Calculated properties

CdMgSSe (P3m1, #156); LDA; theoretical width of the largest electronic gap close to E_F: 1.078 eV; theoretical energy gap between occupied and unoccupied states: 1.078 eV
CdHgTe2 (P21/c), neutral Te vacancy (site 2 of 2), 32-atom cell; HSE06+D3(BJ); theoretical width of the largest electronic gap close to E_F: 1.266 eV; theoretical energy gap between occupied and unoccupied states: 1.266 eV
Hg3ZrS2Cl6 (P21/c); CAM-B3LYP; theoretical width of the largest electronic gap close to E_F: 7.046 eV; theoretical energy gap between occupied and unoccupied states: 7.046 eV
beta′-MoO3; evGW0@r²SCAN (remark: doubtful: the k-mesh, or the interpolation on it, may be too coarse); theoretical width of the largest electronic gap close to E_F: 2.227 eV; theoretical energy gap between occupied and unoccupied states: 2.227 eV; vs experiment: MoO3 (α, orthorhombic, Pnma): optical gap 3.1 eV (powder, 298 K, approximate, UV-Vis diffuse reflectance)
AlGa3Se3S (P3m1, #156), substitutional antimony impurity at the selenium site (SbSe) (site 6 of 6), substituted fraction x = 1/18; r²SCAN+rVV10; theoretical width of the largest electronic gap close to E_F: 1.154 eV; theoretical energy gap between occupied and unoccupied states: 0.000 eV
Ga3K (F222, #22), substitutional lead impurity at the gallium site (PbGa) (4-fold site), substituted fraction x = 1/18; HSE06; theoretical width of the largest electronic gap close to E_F: 0.363 eV; theoretical energy gap between occupied and unoccupied states: 0.000 eV
InNH5OF4 (P-1, #2), neutral missing fluorine atom (VF) (site 1 of 4), 24-atom supercell; HSE06; theoretical width of the largest electronic gap close to E_F: 3.732 eV; theoretical energy gap between occupied and unoccupied states: 1.145 eV; net μ_spin per cell: 1 Bohr magnetons; maximum site-projected spin moment: 0.394 Bohr magnetons
Si2S3Se (Cm, #8), substitutional oxygen impurity at the sulfur site (OS) (site 1 of 3), 4.17% O-doped; HSE12s+SOC; theoretical width of the largest electronic gap close to E_F: 3.798 eV; theoretical energy gap between occupied and unoccupied states: 3.798 eV